Computed values

- NH3(ads) on O-precovered Mo(110) with an O areal density of 8.0 × 10^14 cm⁻², A = 1.12 nm²: rev-vdW-DF2 shortest N-Mo distance (adsorbate N, surface Mo) 2.29 Å, largest N-H bond length inside the adsorbate 1.03 Å